Ge dangling-bond site (backing atoms Ge, Ge, O) with incorporated chlorine in the vicinity of the interface of SiO2 with (001)-oriented Ge, 0.6 angstroms inside the germanium from interface 1; r2SCAN meta-GGA (remark: one site in one model; the site was built around H, so may be tight; a lower structure may be missing; not checked against measurements); passivation reaction energy (negative if exothermic) exchanging atoms with Cl2 molecules (Fermi level at mid-gap of Ge) -1.23 eV; passivation reaction energy (negative if exothermic) from HCl, releasing 1/2 H2 (Fermi level at mid-gap of Ge) -0.26 eV
V_O–Cl complex near the a-HfO2/a-In2O3 interface, in the amorphous In2O3, 2.4 Å away from interface 1; HSE06 hybrid DFT (remark: one site in one model; a lower structure may be missing; includes a wider rearrangement of the stack; not checked against measurements); passivation reaction energy (negative if exothermic) exchanging atoms with Cl2 molecules (Fermi level at mid-gap of amorphous In2O3) 1.02 eV; passivation reaction energy (negative if exothermic) from HCl, releasing 1/2 H2 (Fermi level at mid-gap of amorphous In2O3) 2.00 eV
C dangling bond (backed by three C, a C on a Si site of the top layer) with added Cl near the interface of SiO2 on the polar faces of 4H-SiC (model 4), depth 1.1 Å in the 4H-SiC, SiO2 on Si-face (0001), interface 1; r2SCAN meta-GGA (remark: one site in one model; the site was built around H, so may be tight; a lower structure may be missing; not checked against measurements); passivation reaction energy (negative if exothermic) exchanging atoms with Cl2 molecules (Fermi level at mid-gap of 4H-SiC) -1.26 eV; passivation reaction energy (negative if exothermic) from HCl, releasing 1/2 H2 (Fermi level at mid-gap of 4H-SiC) -0.30 eV
V_O–Cl complex near the a-SiO2/a-InGaZnO4 interface, in the amorphous SiO2, 1.6 Å away from interface 1; HISS (remark: one site in one model; includes a wider rearrangement of the stack; not checked against measurements); passivation reaction energy (negative if exothermic) exchanging atoms with Cl2 molecules (Fermi level at mid-gap of amorphous InGaZnO4) -1.00 eV; passivation reaction energy (negative if exothermic) from HCl, releasing 1/2 H2 (Fermi level at mid-gap of amorphous InGaZnO4) 0.02 eV
a Si dangling bond (backed by one Ge, one O and one Si) with added Cl near the interface of HfO2/SiO2 on Si0.75Ge0.25(001) strained to Si, 0.6 Å into the Si0.75Ge0.25 from interface 1, the upper (001) face of Si0.75Ge0.25 against SiO2; r2SCAN meta-GGA (remark: one site in one model; the site was built around H, so may be tight; a lower structure may be missing; not checked against measurements); passivation reaction energy (negative if exothermic) exchanging atoms with Cl2 molecules (Fermi level at mid-gap of Si0.75Ge0.25) -2.65 eV; passivation reaction energy (negative if exothermic) from HCl, releasing 1/2 H2 (Fermi level at mid-gap of Si0.75Ge0.25) -1.68 eV
V_O–Cl complex near the a-Al2O3/a-InGaZnO4 interface, in the amorphous Al2O3, 0.4 Å away from interface 2; HSE06 hybrid DFT (remark: one site in one model; includes a wider rearrangement of the stack; an unsure charge correction; a lower structure may be missing; not checked against measurements); passivation reaction energy (negative if exothermic) exchanging atoms with Cl2 molecules (Fermi level at mid-gap of amorphous InGaZnO4) 1.11 eV; passivation reaction energy (negative if exothermic) from HCl, releasing 1/2 H2 (Fermi level at mid-gap of amorphous InGaZnO4) 2.09 eV
an O vacancy with added Cl near the interface of amorphous Al2O3 on bixbyite In2O3(001), 2.4 Å into the bixbyite In2O3 from interface 1; r2SCAN meta-GGA (remark: one site in one model; not checked against measurements); passivation reaction energy (negative if exothermic) exchanging atoms with Cl2 molecules (Fermi level at mid-gap of bixbyite In2O3) -0.58 eV; passivation reaction energy (negative if exothermic) from HCl, releasing 1/2 H2 (Fermi level at mid-gap of bixbyite In2O3) 0.39 eV
V_O–Cl complex near the a-Al2O3/a-In3GaZn2O8 interface, in the amorphous Al2O3, 0.4 Å away from interface 1; HISS (remark: one site in one model; a lower structure may be missing; not checked against measurements); passivation reaction energy (negative if exothermic) exchanging atoms with Cl2 molecules (Fermi level at mid-gap of amorphous In3GaZn2O8) 0.13 eV; passivation reaction energy (negative if exothermic) from HCl, releasing 1/2 H2 (Fermi level at mid-gap of amorphous In3GaZn2O8) 1.15 eV
a Ga dangling bond (backed by two As and one O) with added Cl near the interface of Al2O3 on cation-terminated In0.5Ga0.5As(001), 0.4 Å into the In0.5Ga0.5As from interface 1, the upper cation-terminated (001) face of In0.5Ga0.5As against Al2O3; HISS (remark: one site in one model; the site was built around H, so may be tight; a lower structure may be missing; not checked against measurements); passivation reaction energy (negative if exothermic) exchanging atoms with Cl2 molecules (Fermi level at mid-gap of In0.5Ga0.5As) -2.19 eV; passivation reaction energy (negative if exothermic) from HCl, releasing 1/2 H2 (Fermi level at mid-gap of In0.5Ga0.5As) -1.18 eV
Si dangling bond (backed by three O) with added Cl near the interface of SiO2 on Si(001), in the amorphous SiO2, 3.1 Å away from interface 1; HSE06 hybrid DFT (remark: one site in one model; the site was built around H, so may be tight; a lower structure may be missing; not checked against measurements); passivation reaction energy (negative if exothermic) exchanging atoms with Cl2 molecules (Fermi level at mid-gap of Si) -3.69 eV; passivation reaction energy (negative if exothermic) from HCl, releasing 1/2 H2 (Fermi level at mid-gap of Si) -2.71 eV
Si dangling bond (back-bonded to one Ge, one O and one Si) with added Cl near the interface between HfO2/SiO2 and Si0.5Ge0.5(001) strained to the Si lattice, 0.6 Å into the Si0.5Ge0.5 from interface 1, its upper (001) face against SiO2; HSE06 hybrid DFT (remark: one site in one model; the site was built around H, so may be tight; a lower structure may be missing; not checked against measurements); passivation reaction energy (negative if exothermic) exchanging atoms with Cl2 molecules (Fermi level at mid-gap of Si0.5Ge0.5) -2.49 eV; passivation reaction energy (negative if exothermic) from HCl, releasing 1/2 H2 (Fermi level at mid-gap of Si0.5Ge0.5) -1.52 eV